Formula & System & Functional & Remark & Electric quadrupole coupling constant C_Q of the O-17 nucleus [MHz] \\
\hline
amorphous InGaZnO$_{4}$ (a-InGaZnO$_{4}$) & O atom (bonded to 1 Ga and 2 Zn; 2.82 Å from the defect) at interstitial H (charge -1; as H on metal; nearest metals In at 1.8 Å, Zn at 2.0 Å, Ga at 2.9 Å, Ga at 3.0 Å and Ga at 3.2 Å) & LAK on r²SCAN geometries & such values missed their lab check; a learned potential made the glass; usually not the lowest form at this charge; includes a lasting rearrangement of the glass & 3.34 \\